{"compound": "Sn at the (11-23)[1-100] symmetric tilt grain boundary in hcp Ru", "system": "1.21 solute atoms per nm²", "method": "DFT-r2SCAN", "remark": "this method missed its lab check", "segregation energy at the most stable site, relative to the most stable site in bulk Ru (negative = bound) [eV]": -1.34}